baddeleyite-type hafnium(IV) oxide, substitutional tin impurity at the hafnium site (Sn<sub>Hf</sub>), net spin moment: 0 μB for charge 0, 1 μB for charge -1 / HISS (remark: one charge is never the lowest (negative U); such values missed their lab check) / vertical optical ionization energy, electron to the conduction band, initial charge state -1 2.57 eV
α-quartz silicon(IV) oxide (space group P3<sub>2</sub>21), hydrogen interstitial defect (H<sub>i</sub>), net spin moment: 0 μB for charge +1, 1 μB for charge 0 / HSE (remark: one charge is never the lowest (negative U); such energies were too low in their lab check) / vertical optical ionization energy, electron to the conduction band, initial charge state 0 7.56 eV / E<sub>em</sub> for hole capture at q = 0 (vertical, if radiative) 0.27 eV
gallium mononitride, substitutional iron impurity at the gallium site (Fe<sub>Ga</sub>), net spin moment: 5 μB for charge 0, 4 μB for charge -1 / HSE (remark: this level is far from its measurements; such energies were too low in their lab check) / vertical optical ionization energy, electron to the conduction band, initial charge state -1 1.04 eV / E<sub>em</sub> for hole capture at q = -1 (vertical, if radiative) 2.17 eV
4H-carborundum, substitutional sulfur impurity at the carbon site (S<sub>C</sub>), C_h site, net magnetic moment 0 μB when the charge is +2 and 1 μB when it is +1 / DD-r2SCAN (remark: such values missed their lab check) / vertical optical ionization energy, electron to the conduction band, initial charge state +1 1.57 eV / E<sub>em</sub> for hole capture at q = +1 (vertical, if radiative) 1.93 eV
baddeleyite (zirconium(IV) oxide), substitutional indium impurity at the zirconium site (In<sub>Zr</sub>), net spin moment: 1 μB for charge 0, 0 μB for charge -1 / DD-r2SCAN (remark: the same atoms are lower as another defect; the host also self-traps holes; such values missed their lab check) / vertical absorption energy for exciting a valence band electron to the defect at charge 0 2.48 eV
β-Si3N4 (space group P63/m), P on N's site, on the N site with 3 Si neighbours at a mean 1.74 Å, net spin 1 μB at charge -1 and 0 μB at charge -2, in a metastable form at charge -2 / HISS (remark: one charge is never the lowest (negative U); such values missed their lab check) / vertical optical ionization energy, electron to the conduction band, initial charge state -2 2.77 eV / E<sub>em</sub> for hole capture at q = -2 (vertical, if radiative) 3.86 eV
beta-gallium sesquioxide (space group C2/m), substitutional platinum impurity at the gallium site (Pt<sub>Ga</sub>), 6-fold O-coordinated Ga site, mean distance 2.00 Å, total magnetic moment 0 μB for q = +1 and 1 μB for q = 0 / HISS (remark: such values missed their lab check) / vertical optical ionization energy, electron to the conduction band, initial charge state 0 3.06 eV
indium gallium zinc oxide (space group P2/m), substitutional vanadium impurity at the gallium site, ordered cation arrangement, net magnetization 1 μB (q = +1), 2 μB (q = 0) / HSE (remark: such energies were too low in their lab check) / vertical optical ionization energy, electron to the conduction band, initial charge state 0 1.70 eV / E<sub>em</sub> for hole capture at q = 0 (vertical, if radiative) 1.32 eV
α-Al2O3 (space group R-3c), Cr on Al's site, net spin 4 μB at charge -1 and 5 μB at charge -2 / DD-r2SCAN (remark: such values missed their lab check) / vertical optical ionization energy, electron to the conduction band, initial charge state -2 3.04 eV / E<sub>em</sub> for hole capture at q = -2 (vertical, if radiative) 7.11 eV
diamond cubic Si (space group Fd-3m), Au on Si's site next to In on Si's site, net spin 1 μB at charge -1 and 0 μB at charge -2 / HSE (remark: such energies were too low in their lab check) / vertical optical ionization energy, electron to the conduction band, initial charge state -2 0.18 eV / E<sub>em</sub> for hole capture at q = -2 (vertical, if radiative) 0.96 eV
ordered Hf<sub>0.5</sub>Zr<sub>0.5</sub>O<sub>2</sub> (space group Pc), substitutional tungsten impurity at the hafnium site (W<sub>Hf</sub>), net spin moment: 1 μB for charge -3, 0 μB for charge -4 / r²SCAN (remark: a lower electronic state was found; one charge would lose its carrier to a band; such energies were too low in their lab check) / vertical optical ionization energy, electron to the conduction band, initial charge state -4 1.00 eV